Computed values

At the r2SCAN level, substitutional Ru at the Al site of the Σ5 (310)[001] symmetric tilt grain boundary in CsCl-type NiAl (most stable site, solute coverage of 1 atom per 0.78 nm²) shows a shortest Ru-Al distance from the solute of 2.38 Å, a shortest Ru-Ni distance from the solute of 2.57 Å, a Bader charge of the Ru solute of -1.46 e, a Hirshfeld magnetic moment of the Ru solute of 0.00 μB and a Voronoi volume of the Ru solute of 13.3 Å³.